At the PBEsol level, the (11-20) facet of BaOsCoO$_{6}$ (P312) (10.2 Å thick) shows an ionisation energy of 5.40 eV.

According to HISS, the (010) surface of K2PbSSe (P21/m) (8.6 Å film) has an ionisation energy of 4.20 eV.

At the r²SCAN+rVV10 level, the (100) facet of Al$_{3}$PAs$_{2}$ (C2) (17.8 Å thick) shows an ionisation energy of 5.70 eV.

At the r2SCAN level, the (11-20) facet of SrGeTeO$_{6}$ (P312) (5.1 Å thick) shows an ionisation energy of 6.24 eV.

At the HISS level, the (110) facet of ordered Cd$_{0.5}$Zn$_{0.5}$S (Pmc2$_{1}$) (3.4 Å thick) shows an ionisation energy of 6.83 eV.

According to r2SCAN, the (101) surface of NaMgSb (P4/nmm) (11.8 Å film) has an ionisation energy of 4.86 eV.

According to LDA, the (010) facet of LiO (Pnma) (9.8 Å thick) has an ionisation energy of 5.40 eV.

According to TM, the (010) facet of InAlPAs (Cm) (10.2 Å thick) has an ionisation energy of 5.32 eV.

At the LDA level, the (010) facet of Ca$_{2}$MgS$_{3}$ (Immm) (13.8 Å thick) shows an ionisation energy of 5.20 eV.

At the r²SCAN+rVV10 level, the (100) facet of Rb$_{2}$NiSb$_{2}$ (Cmcm) (7.3 Å thick) shows an ionisation energy of 2.40 eV.

At the PBEsol level, the (010) facet of Ca$_{2}$AlBiO$_{6}$ (P2$_{1}$/c) (11.1 Å thick) shows an ionisation energy of 5.99 eV.

At the LDA level, the (11-20) facet of ordered Cd$_{0.25}$Zn$_{0.75}$S (R3m) (9.6 Å thick) shows an ionisation energy of 6.10 eV.

At the HISS level, the (10-10) facet of CaSb (P6$_{3}$/mmc) (8.2 Å thick) shows an ionisation energy of 3.23 eV.

According to N12, the (100) facet of K$_{2}$SnBr$_{4}$ (C2/m) (6.2 Å thick) has an ionisation energy of 4.87 eV.

According to HISS, the (100) facet of ZnTa$_{2}$O$_{6}$ (Imm2) (5.6 Å thick) has an ionisation energy of 8.54 eV.

At the HSE12 level, the (100) facet of KSmPdO$_{3}$ (C2/m) (6.3 Å thick) shows an ionisation energy of 4.36 eV.

At the PBEsol level, S substituting for Se (3-fold site) in a sheet of HfSe3 (1 in 48) shows an ionisation energy of 5.16 eV.

At the HSE06 level, a (110) surface slab of PbZrF$_{6}$ (~9 Å thick, outermost F replaced by H) shows an ionisation energy of 6.77 eV.

At the HSE06 level, the (110) facet of MnBiO$_{4}$ (I4$_{1}$/amd) (5.1 Å thick) shows an ionisation energy of 6.83 eV.

According to TM, the (010) facet of ordered AlP$_{0.8}$As$_{0.2}$ (Cm) (7.8 Å thick) has an ionisation energy of 5.73 eV.

According to HSE06, the (110) facet of KBaSb (F-43m) (14.4 Å thick) has an ionisation energy of 3.32 eV.

According to r²SCAN+D3(BJ), the (110) facet of K$_{2}$RuBr$_{6}$ (C2/m) (11.7 Å thick) has an ionisation energy of 5.89 eV.

According to TASK, the (100) facet of GaAl$_{2}$As$_{3}$ (Pmn2$_{1}$) (6.0 Å thick) has an ionisation energy of 5.56 eV.

At the PBEsol level, the (010) facet of BeZnTe$_{2}$ (Cm) (6.2 Å thick) shows an ionisation energy of 5.32 eV.